Simulation summary

Calculations on a neutral Na vacancy (4-fold site) in Na3CuO2 (Ibam) (24-atom cell) with GGA-PBEsol yield a total spin magnetic moment of the cell of 1 μB and a maximum spin magnetic moment on a single atom of 0.265 μB.